Calculated properties

formula  system  theory  remark  Voronoi atomic spin population ρ [electrons]
Si-I  vanadium in an interstitial position, charge +1, spin 2, about D2d symmetry, nucleus: Si with 4 Si at 2.33 to 2.35 Å, 4.81 Å from the atom with the most spin, mean of 4 alike  r2SCAN on HSE06 geometries  the ground state is unsure  0.015